Simulation summary

DFT (r2SCAN) predicts that rhombohedral BeHgZn2S4(11-20) [R3m] (9.4-Å-thick slab) has an ionization energy of 6.04 eV. hybrid DFT (HSE06) gives monoclinic CsAsH(010) [C2/m] (11.3-Å-thick slab) an ionization energy of 2.36 eV. SevenNet-l3i5+D3(BJ) (machine-learned potential) predicts that rhombohedral BaPbI [R-3m] has a shear modulus (Hill average) of 3.21 GPa, a Young's modulus (Hill average) of 8.91 GPa, an elastic constant C11 of 21.34 GPa, an elastic constant C12 of 16.03 GPa, an elastic constant C13 of 9.50 GPa and an elastic constant C33 of 12.86 GPa. DFT (r2SCAN) predicts that a neutral P-site vacancy in orthorhombic InAl2NP2 [Imm2] (vs. pure elements, 30 atoms/cell) has a defect formation energy of 3.77 eV.